Simulation summary

Mg4ThN4 (space group I4/m)
functional: r2SCAN
mean atomic volume: 12.9 Å³ per atom

In7AsP6 (space group #36), H_i
functional: r2SCAN+rVV10, against HSE06's band edges
depth of the donor charge transition level from the CBM: 0.24 eV
acceptor level above the VBM: 1.03 eV
trap depth of the deepest defect level, relative to the nearest band edge: 0.24 eV
E_f(H_i⁺, E_F = E_VBM): 1.00 eV

(21-30)-oriented NaLiTlMgSbSe4 surface (space group #186)
functional: r2SCAN+rVV10
E_surf: 0.48 J m⁻²

(110)-oriented MgCd2GeTe4 surface (space group #82)
functional: r2SCAN
E_surf: 0.22 J m⁻²

HfZn (space group #221)
functional: RPA on RPBE's orbitals, for r2SCAN's lowest face
surface formation energy calculated within the random-phase approximation (RPA): 2.05 J m⁻²

Ca3SnO (space group #166)
functional: HSE06
E_f: -1.66 eV/atom

PuMg7B16 (space group #191)
functional: r2SCAN
E_f: -0.20 eV/atom

InSbO4 (space group P21/c)
functional: r2SCAN+rVV10
E_f: -1.79 eV/atom